Calculated properties

[r2SCAN] Hf diffusion along the (11-21)[1-100] symmetric tilt grain boundary in hcp Ru (remark: this method missed its lab check): ΔE_seg (reference: most stable solute site in bulk Ru, negative = segregation favored) = -0.50 eV